Simulation summary

According to HSE06+D3, C<sub>6</sub>H<sub>6</sub>N<sub>2</sub>O<sub>2</sub> (space group Pna2<sub>1</sub>, #33) has a lowest optical phonon frequency at Γ (imaginary shown as negative) of 36.04 cm^-1.